According to r²SCAN, interstitial O in a stack of amorphous Al2O3 between Mo(110) electrodes with 6.2 more O per nm² (3.3 Å inside the electrode from interface 1, 8.9×10¹³ per cm²) (remark: one site in one model) has a minimum bond length at the O atom (O–Mo bond) of 2 Å and a net Bader charge of the O atom of -1.29 e.